r2SCAN run on CsCl-type OsAl, (100) slab finished: WF = 4.10 eV
r2SCAN+rVV10 run on hexagonal CePdBi (P63/mmc, hexagonal), (10-12) slab finished: WF = 3.58 eV